Within ωB97M-V/SMD//B3LYP-D4, the aqueous cleavage of the Si-O bond of Si(SiH3)3-OH (a cluster model of silicon) by F⁻ (3 additional explicit water molecules, 1 M etchant, associative mechanism) (remark: this method missed its lab check) is found to have a gas-phase electronic part of the Gibbs energy barrier at 25 °C of -58.5 kJ/mol, a continuum solvation part of the Gibbs energy barrier at 25 °C of 78.2 kJ/mol, a zero-point part of the Gibbs energy barrier at 25 °C of 0.1 kJ/mol, a thermal enthalpy part of the Gibbs energy barrier at 25 °C of -4.2 kJ/mol and an entropic (-TΔS) part of the Gibbs energy barrier at 25 °C of 64.0 kJ/mol.